Simulation summary

Formula, Symmetry, Theory, Longest Pu–X distance (X = first-shell neighbor) [Å]
PuCoC2, Amm2, PBEsol, 2.936